First-principles data

Cu(111) (clean surface), Cl atom (bonded to 3 Cu of the surface) of reacted ClF (split into F (on Cu) and Cl (on Cu)), coverage 1.14 per nm² | r2SCAN+rVV10 (remark: other products may be lower) | shortest bond length Cl-Cu (to the surface): 2.34 Å | longest bond length Cl-Cu (to the surface): 2.39 Å | height above the adsorbate-free surface's top heavy atom: 1.9 Å